Nb2AlC MAX phase, W replacing Al, site fraction 1/8
functional: PBEsol
remark: doubtful
substitution energy: 2.23 eV

NbMo2 (I4/mmm, no. 139), (110) surface plane, 13.4-Å-thick slab
functional: HISS
remark: doubtful: it includes the strain energy of another functional's geometry
surface energy σ: 3.28 J/m^2

Ba6NO3F2 (C2/m), (010) surface, 17.6 Å film
functional: r2SCAN
E_vac − E_F: 2.36 eV

CsCu4S3 (P4/mmm, no. 123), Ni replacing Cu, site fraction 1/16
functional: SOGGA
remark: doubtful: it includes the strain energy of another functional's geometry
substitution energy: 0.11 eV